First-principles data

When Zr at the Σ19 (116)[1-10] symmetric tilt grain boundary in bcc Mo (one solute atom per 0.61 nm²) is calculated with r2SCAN (remark: not checked against measurements), the free-surface segregation energy from a substitutional site in bulk Mo (negative if bound) (solute left where the cleavage finds it) is -0.75 eV.
We ran optB86b-vdW on r²SCAN geometries on interstitial Os (Os(i)) diffusion in hexagonal TaN (space group P-6m2) (remark: not checked against measurements) and found that its migration barrier (within the (001) plane) is 1.66 eV, its upper bound on the migration barrier (in all three dimensions) is 3.40 eV and its solution energy at the highest saddle (against bulk Os) is 14.46 eV.
When an Os dopant on a Ga site in wurtzite GaN (most favourable atomic arrangement for each defect charge) is calculated with HSEsol (remark: not checked against measurements), the lowest principal value of the elastic dipole (positive if it expands the crystal) (charge 0) is 1.2 eV, the middle principal value of the elastic dipole (positive if it expands the crystal) (charge 0) is 3.8 eV and the highest principal value of the elastic dipole (positive if it expands the crystal) (charge 0) is 9.3 eV.
When AlH(N(CH3)2) adsorption on Al/Ru-terminated RuAl(110) is calculated with RPBE//rev-vdW-DF2 (remark: the same calculation in rev-vdW-DF2 missed its lab check), the formation energy (against Al(s), CH4(g), NH3(g) and H2(g)) is 0.21 eV.